DFT results

Calculations on a neutral Ru-on-Al antisite (next to 2 Co, 4 Rh and 2 Ru) in Ru2Rh3CoAl6 (I4/mmm) (24-atom cell) with GGA-PBEsol yield a density of states within about 0.4 eV of the Fermi level of 0.429 states/eV per atom, a spin polarisation near the Fermi level of -6.78 % and a largest spin moment on one atom of 1.082 μB.

With SCAN, we obtain for ordered CoAl₁.₅Ga₀.₅ (No. 224) a density of states within about 0.4 eV of the Fermi level of 0.578 states/eV per atom.

With OFR2, we obtain for Pt_Si⁰ in CaPt₄Si₂ (No. 136) (28 atoms/cell) a density of states within about 0.4 eV of the Fermi level of 0.424 states/eV per atom.

Calculations on W_Nb in NbO (No. 221) (8.33% W doping) with GGA-PBEsol yield a density of states within about 0.4 eV of the Fermi level of 0.436 states/eV per atom.

Calculations on Pd₃Bi₂S₂ (No. 12) with HSE12s yield a density of states within about 0.4 eV of the Fermi level of 0.234 states/eV per atom.

Calculations on a neutral Zr vacancy (site 2 of 2) in Zr3Cr2N5 (C2/m) (30-atom cell) with r²SCAN yield a density of states within about 0.4 eV of the Fermi level of 0.207 states/eV per atom, a spin polarisation near the Fermi level of -17.52 %, a net spin moment of the cell of 14.65 μB and a largest spin moment on one atom of 2.442 μB.

With HSE, we obtain for Ga_Ir⁰ in Y₂Ir₃Ga (No. 166) (24 atoms/cell) (remark: doubtful: the average over energy may be far from the value at the Fermi level itself, and can even change the other way) a density of states within about 0.4 eV of the Fermi level of 0.422 states/eV per atom.

Calculations on Ga_Ir⁰ in BaIrGa₆ (No. 123) (32 atoms/cell) with HSE yield a density of states within about 0.4 eV of the Fermi level of 0.286 states/eV per atom.

With r²SCAN, we obtain for Pd substituting for Cu in Ti3Ru2Cu (P4/mmm) (1 in 4) a density of states within about 0.4 eV of the Fermi level of 0.618 states/eV per atom.

With DFT-LDA, we obtain for O_Se in 2H-TaSe₂ (No. 194) (1 in every 16 substituted) (remark: doubtful: the cells may differ in a second way, such as a distortion that only some of them made, so their differences needn't come from the stated change) a density of states within about 0.4 eV of the Fermi level of 0.635 states/eV per atom.

Calculations on Li_Zn (site 1 of 3) in Ca₂Zn₄InGa₃ (No. 21) (1 in every 12 substituted) with r²SCAN+SOC yield a density of states within about 0.4 eV of the Fermi level of 0.339 states/eV per atom.

Calculations on In_Al⁰ (site 2 of 3) in Sr₂Zn₃InAl₄ (No. 115) (30 atoms/cell) with HSE12s yield a density of states within about 0.4 eV of the Fermi level of 0.284 states/eV per atom.